Q: What does HISS give for the vacancy-vacancy pair (V_O–V_Si) in alpha-quartz SiO2 (spin state with total moment 1 μB for defect charge -1 and 0 μB for defect charge -2) (remark: it has rearranged away from the named sites; such values missed their lab check)?
A: The vertical optical emission energy, conduction band to defect, charge -1 before capture is 2.70 eV, the vertical excitation energy from the defect level to the CBM, initial charge state -2 is 5.60 eV, the vertical emission energy for radiative capture of a hole by the defect in charge state -2 is 3.37 eV and the vertical optical ionization energy, hole to the valence band, initial charge state -1 is 6.27 eV.

Task: estimate the HSE06 result for K substituting for Ga in GaN (spin state with total moment 1 μB for defect charge -1 and 0 μB for defect charge -2) (remark: such energies were too low in their lab check).
Answer: vertical optical emission energy, conduction band to defect, charge -1 before capture 0.93 eV, vertical excitation energy from the defect level to the CBM, initial charge state -2 2.24 eV, vertical emission energy for radiative capture of a hole by the defect in charge state -2 0.97 eV and vertical optical ionization energy, hole to the valence band, initial charge state -1 2.29 eV

Q: What does DD-r2SCAN give for interstitial H next to interstitial N in monoclinic HfO2 (space group P21/c) (net spin 1 μB at charge +1 and 0 μB at charge 0, in a metastable form at charge +1) (remark: one charge is never the lowest (negative U); such values missed their lab check)?
A: The vertical optical emission energy, conduction band to defect, charge +1 before capture is 2.85 eV and the vertical excitation energy from the defect level to the CBM, initial charge state 0 is 6.22 eV.

Q: What does HISS give for C in an interstitial position in alpha-Al2O3 (spin state with total moment 0 μB for defect charge 0 and 1 μB for defect charge -1) (remark: a lower electronic state was found; such values missed their lab check)?
A: The vertical optical emission energy, conduction band to defect, charge 0 before capture is 2.08 eV, the vertical excitation energy from the defect level to the CBM, initial charge state -1 is 5.76 eV, the vertical emission energy for radiative capture of a hole by the defect in charge state -1 is 3.68 eV and the vertical optical ionization energy, hole to the valence band, initial charge state 0 is 7.36 eV.

Task: estimate the r²SCAN result for Pd on Si's site in 4H-SiC (space group P63mc) (on the hexagonal site of Si, net spin 1 μB at charge +1 and 2 μB at charge 0) (remark: such energies were too low in their lab check).
Answer: vertical optical emission energy, conduction band to defect, charge +1 before capture 1.67 eV, vertical excitation energy from the defect level to the CBM, initial charge state 0 2.16 eV, vertical emission energy for radiative capture of a hole by the defect in charge state 0 0.45 eV and vertical optical ionization energy, hole to the valence band, initial charge state +1 0.94 eV

Task: estimate the HSE06 result for a vacancy of Si in zinc-blende SiGe (space group F-43m) (an ordered alloy, net spin 3 μB at charge -1 and 2 μB at charge -2) (remark: the spin is unsure; such energies were too low in their lab check).
Answer: vertical optical emission energy, conduction band to defect, charge -1 before capture 0.11 eV, vertical excitation energy from the defect level to the CBM, initial charge state -2 0.44 eV, vertical emission energy for radiative capture of a hole by the defect in charge state -2 0.65 eV and vertical optical ionization energy, hole to the valence band, initial charge state -1 0.98 eV

Q: What does HISS give for the Au-H pair (Au_Si–H_i) in Si (spin state with total moment 2 μB for defect charge 0 and 1 μB for defect charge -1) (remark: the spin is unsure; such values missed their lab check)?
A: The vertical optical emission energy, conduction band to defect, charge 0 before capture is 0.41 eV, the vertical excitation energy from the defect level to the CBM, initial charge state -1 is 0.84 eV, the vertical emission energy for radiative capture of a hole by the defect in charge state -1 is 0.59 eV and the vertical optical ionization energy, hole to the valence band, initial charge state 0 is 1.02 eV.

Task: estimate the DD-r2SCAN result for P substituting for Si in β-Si3N4 (spin-polarized, total moment 1 μB at charge state 0 and 0 μB at charge state -1, not the lowest-energy structure but a metastable one at charge state 0) (remark: one charge is never the lowest (negative U); it has rearranged away from the named sites; such values missed their lab check).
Answer: vertical optical emission energy, conduction band to defect, charge 0 before capture 0.36 eV, vertical excitation energy from the defect level to the CBM, initial charge state -1 5.46 eV, vertical emission energy for radiative capture of a hole by the defect in charge state -1 1.49 eV and vertical optical ionization energy, hole to the valence band, initial charge state 0 6.59 eV

Q: What does DD-r2SCAN give for Mo substituting for Zr in monoclinic ZrO2 (space group P21/c, #14) (spin state with total moment 1 μB for defect charge +1 and 2 μB for defect charge 0) (remark: such values missed their lab check)?
A: The vertical optical emission energy, conduction band to defect, charge +1 before capture is 2.02 eV and the vertical excitation energy from the defect level to the CBM, initial charge state 0 is 4.12 eV.

Q: What does r²SCAN give for Ni on Al's site in wurtzite AlN (space group P63mc) (net spin 2 μB at charge -1 and 1 μB at charge -2) (remark: such energies were too low in their lab check)?
A: The vertical optical emission energy, conduction band to defect, charge -1 before capture is 0.14 eV, the vertical excitation energy from the defect level to the CBM, initial charge state -2 is 1.61 eV, the vertical emission energy for radiative capture of a hole by the defect in charge state -2 is 3.30 eV and the vertical optical ionization energy, hole to the valence band, initial charge state -1 is 4.77 eV.

Q: What does DD-r2SCAN give for interstitial N in β-Ga2O3 (space group C2/m) (net spin 1 μB at charge +2 and 2 μB at charge +1, in a metastable form at charge +2) (remark: such values missed their lab check)?
A: The vertical optical emission energy, conduction band to defect, charge +2 before capture is 1.78 eV and the vertical excitation energy from the defect level to the CBM, initial charge state +1 is 5.41 eV.